| crystal | system | functional | remark | result |
|---|---|---|---|---|
| tetragonal (P42/nmc) ZrO2 with Mg on 9.38% of the cation sites and compensating vacancies on 4.69% of the O sites | stress-free, one quasi-random Zr29Mg3O61 cell | r²SCAN+rVV10 | - | mean BEC of Mg 2.30 e; mean BEC of Zr 5.35 e; mean BEC of O -2.66 e |
| monoclinic P21/c HfO2 with 3.12% cation-site Mg doping and 1.56% of O sites vacant for charge compensation | coherent with the (001) plane of the polar phase at +1% biaxial strain, in its own most stable orientation, one SQS supercell (Hf31MgO63) | r²SCAN+rVV10 | - | mean BEC of Mg 2.27 e; mean BEC of Hf 5.09 e; mean BEC of O -2.54 e |
| monoclinic P21/c Hf0.5Zr0.5O2 with 3.12% cation-site Mg doping and 1.56% of O sites vacant for charge compensation | coherent with the (001) plane of the polar phase at -3% biaxial strain, in its own most stable orientation, one SQS supercell (Zr16Hf15MgO63) | r²SCAN+rVV10 | - | mean BEC of Mg 2.26 e; mean BEC of Hf 5.16 e; mean BEC of Zr 5.25 e; mean BEC of O -2.60 e |
| wurtzite-phase AlN in which 25% of the cations are replaced by magnesium and 25% by hafnium, with every second basal cation layer left undoped | Al24Mg12Hf12N48 cell at its equilibrium lattice parameters | r²SCAN+rVV10 | - | mean Z*⊥(Mg), perpendicular to c 1.87 e; mean c-axis Born effective charge of Mg 1.96 e; mean Z*⊥(Al), perpendicular to c 2.61 e; mean c-axis Born effective charge of Al 2.82 e; mean Z*⊥(Hf), perpendicular to c 3.61 e; mean c-axis Born effective charge of Hf 3.78 e |
| monoclinic P21/c HfO2 with 6.25% cation-site Mg doping and 3.12% of O sites vacant for charge compensation | coherent with the (111) plane of the polar phase at 0% biaxial strain, in its own most stable orientation, one SQS supercell (Hf30Mg2O62) | r²SCAN+rVV10 | the monoclinic phase is strongly distorted | mean BEC of Mg 2.25 e; mean BEC of Hf 5.11 e; mean BEC of O -2.55 e |
| monoclinic P21/c ZrO2 with 3.12% cation-site Mg doping and 1.56% of O sites vacant for charge compensation | coherent with the (111) plane of the polar phase at +1% biaxial strain, in its own most stable orientation, one SQS supercell (Zr31MgO63) | r²SCAN+rVV10 | the monoclinic phase is strongly distorted | mean BEC of Mg 2.25 e; mean BEC of Zr 5.28 e; mean BEC of O -2.63 e |
| (Mg, Hf)-codoped w-Al0.75Sc0.25N with Mg on 8.33% and Hf on 8.33% of cation sites | unstressed, disorder represented by a single Al28Sc12Hf4Mg4N48 quasirandom cell | r²SCAN+rVV10 | - | mean Z*⊥(Mg), perpendicular to c 1.89 e; mean c-axis Born effective charge of Mg 2.03 e; mean Z*⊥(N), perpendicular to c -2.74 e; mean c-axis Born effective charge of N -2.95 e |